When the (11-20) surface of NiCuAl3 in P3m1 (6.1 Å film) is calculated with PBE, the D(E) averaged from about 0.2 eV below to about 0.2 eV above E_F is 0.361 states/eV per atom.

We ran LDA on a sheet of Fe2PCl in P4mm (2 layers) and found that its D(E) averaged from about 0.2 eV below to about 0.2 eV above E_F is 0.615 states/eV per atom, its spin polarisation of the electronic states near the Fermi level is 1.65 % and its highest spin magnetic moment among all atomic sites is 2.418 μ_B.

We ran PBE on Nb₂SC MAX phase and found that its D(E) averaged from about 0.2 eV below to about 0.2 eV above E_F is 0.404 states/eV per atom.

When the (001) surface of Mo2C in Pbcn (5.2 Å film) is calculated with PBE, the D(E) averaged from about 0.2 eV below to about 0.2 eV above E_F is 0.686 states/eV per atom.

When the (101̄0) facet of trigonal PtCo₂Si₆ in P3̄m1 (6.6 Å film) is calculated with PBEsol, the D(E) averaged from about 0.2 eV below to about 0.2 eV above E_F is 0.501 states/eV per atom.

We ran PBE on the (110) facet of Mo (8.9 Å film) and found that its D(E) averaged from about 0.2 eV below to about 0.2 eV above E_F is 0.980 states/eV per atom.

We ran PBE on tetragonal Nb₂TaC₃ in I4/mmm and found that its D(E) averaged from about 0.2 eV below to about 0.2 eV above E_F is 0.306 states/eV per atom.

When hexagonal RhLi in P6̄m2 is calculated with PBE, the D(E) averaged from about 0.2 eV below to about 0.2 eV above E_F is 0.766 states/eV per atom and the mean carrier speed at the Fermi energy is 4.368 10⁵ m/s.

We ran LDA on a sheet of monoclinic Ta₂PdS₃Se₃ in Cm (2 layers) and found that its D(E) averaged from about 0.2 eV below to about 0.2 eV above E_F is 0.147 states/eV per atom.

When the (100) facet of γ''-Ni₃Nb in I4/mmm (7.2 Å film) is calculated with PBEsol, the D(E) averaged from about 0.2 eV below to about 0.2 eV above E_F is 1.014 states/eV per atom.

When the (001) facet of monoclinic MoFeSi₂ in P2₁ (14.0 Å film) is calculated with PBE, the D(E) averaged from about 0.2 eV below to about 0.2 eV above E_F is 0.840 states/eV per atom, the spin polarisation of the electronic states near the Fermi level is -12.45 % and the highest spin magnetic moment among all atomic sites is 1.525 μ_B.

When the (001) surface of C54 TiSi2 in Fddd (10.6 Å film) is calculated with PBE, the D(E) averaged from about 0.2 eV below to about 0.2 eV above E_F is 0.564 states/eV per atom.

When the (110) facet of tetragonal Ru₂VTa in P4/mmm (8.3 Å film) is calculated with PBEsol, the D(E) averaged from about 0.2 eV below to about 0.2 eV above E_F is 1.091 states/eV per atom.

When hexagonal In₅Mg in P6̄2m is calculated with r2SCAN, the D(E) averaged from about 0.2 eV below to about 0.2 eV above E_F is 0.474 states/eV per atom.

We ran LDA on the (100) facet of tetragonal GaSb in I4̄m2 (16.3 Å film) (remark: doubtful) and found that its D(E) averaged from about 0.2 eV below to about 0.2 eV above E_F is 0.427 states/eV per atom.

We ran PBE on tetragonal NbTiO₄ in I4̄m2 and found that its D(E) averaged from about 0.2 eV below to about 0.2 eV above E_F is 0.559 states/eV per atom, its spin polarisation of the electronic states near the Fermi level is 61.87 % and its highest spin magnetic moment among all atomic sites is 0.416 μ_B.

We ran PBE on tistarite (Ti₂O₃) (remark: doubtful) and found that its D(E) averaged from about 0.2 eV below to about 0.2 eV above E_F is 0.421 states/eV per atom.

When the (001) facet of orthorhombic ZnCu₂ in Cmcm (5.5 Å film) is calculated with revPBE+D3(BJ) (remark: doubtful), the D(E) averaged from about 0.2 eV below to about 0.2 eV above E_F is 0.277 states/eV per atom.

When trigonal ordered In₀.₅Al₀.₅P₀.₅Sb₀.₅ in P3m1 is calculated with r2SCAN, the D(E) averaged from about 0.2 eV below to about 0.2 eV above E_F is 0.029 states/eV per atom.

When the (010) facet of monoclinic B₂NAs in C2/m (3.9 Å film) is calculated with PBE+D3(BJ), the D(E) averaged from about 0.2 eV below to about 0.2 eV above E_F is 0.183 states/eV per atom.

When a (0001) film of In (about 14 Å thick, with Sn for the outermost In) is calculated with LDA, the D(E) averaged from about 0.2 eV below to about 0.2 eV above E_F is 0.565 states/eV per atom.

When the (001) facet of tetragonal Cu₂Rh in I4/mmm (5.5 Å film) is calculated with PW91, the D(E) averaged from about 0.2 eV below to about 0.2 eV above E_F is 1.190 states/eV per atom.

We ran PBE on the (10-11) surface of hcp Fe in P63/mmc (7.5 Å film) (remark: doubtful) and found that its D(E) averaged from about 0.2 eV below to about 0.2 eV above E_F is 1.750 states/eV per atom.

When monoclinic ordered PtS₀.₅Se₁.₅ in Cm is calculated with revPBE, the D(E) averaged from about 0.2 eV below to about 0.2 eV above E_F is 0.179 states/eV per atom.

When the (110) surface of HfOs in Pm-3m (9.1 Å film) is calculated with PW91, the D(E) averaged from about 0.2 eV below to about 0.2 eV above E_F is 0.627 states/eV per atom.

We ran PBE on Nb2WMo2 in R-3m and found that its D(E) averaged from about 0.2 eV below to about 0.2 eV above E_F is 0.525 states/eV per atom.

When the (112̄0) facet of trigonal MoTiN₂ in P3̄m1 (9.9 Å film) is calculated with PBE, the D(E) averaged from about 0.2 eV below to about 0.2 eV above E_F is 0.470 states/eV per atom.

We ran PBE+D3(BJ) on trigonal Si₂CGe in P3m1 and found that its D(E) averaged from about 0.2 eV below to about 0.2 eV above E_F is 0.186 states/eV per atom.

We ran r2SCAN on a (110) film of BiNa (about 12 Å thick ({100} on the underlying cubic axes), with Cd for the outermost Na) (remark: doubtful) and found that its D(E) averaged from about 0.2 eV below to about 0.2 eV above E_F is 0.300 states/eV per atom.

When the (112̄0) facet of rhombohedral Al₆Ni in R3̄m (7.1 Å film) is calculated with r2SCAN, the D(E) averaged from about 0.2 eV below to about 0.2 eV above E_F is 0.422 states/eV per atom.

We ran LDA on the (110) facet of cubic TaC (6.3 Å film) and found that its D(E) averaged from about 0.2 eV below to about 0.2 eV above E_F is 0.404 states/eV per atom.

We ran PBEsol on trigonal PtSeTe in P3m1 and found that its D(E) averaged from about 0.2 eV below to about 0.2 eV above E_F is 0.341 states/eV per atom.